crystal	space group	case	functional	remark	result
wurtzite GaN	P63mc	Be on Ga's site next to F on N's site, charge +1, Cs symmetry, local vibrational mode: the 4th highest of 5, in a phonon gap	r2SCAN meta-GGA	its lab check passed, but had no case like this	ω_harm 464 cm⁻¹
Q³ α-cristobalite SiO2(101) surface (4.9 SiOH nm⁻²)	-	band of the torsion of OH bonded to Si (one mode per cell) at the reacting site after the step Hf-O-H* + SiMe3(NMe2) → Hf-O-SiMe3* + HNMe2 (earlier: HfCl4 binds at O-H and loses Cl as HCl, then H2O replaces the grafted group's Cl with OH, releasing HCl (three times)), supercell cross-section 1.6 nm²	r²SCAN+rVV10	such values missed their lab check in r2SCAN+rVV10; the product may have lower forms	harmonic vibrational wavenumber ν̃ 774 cm⁻¹
HfO2	Pca21	Ti on Hf's site next to interstitial O, charge +2, at a 3-fold site of O, C1 symmetry, local vibrational mode: the 2nd highest of 2, mainly a stretch of O-O	RPBE at r²SCAN's lattice	its lab check passed, but had no case like this	ω_harm 831 cm⁻¹
theta-Al2O3	-	Ga-H pair (Ga_Al–H_i), charge -1, C1 symmetry, local vibrational mode: the 2nd highest of 3	r2SCAN meta-GGA	-	ω_harm 1814 cm⁻¹; harmonic LVM frequency ω after D-for-H substitution at the defect 1302 cm⁻¹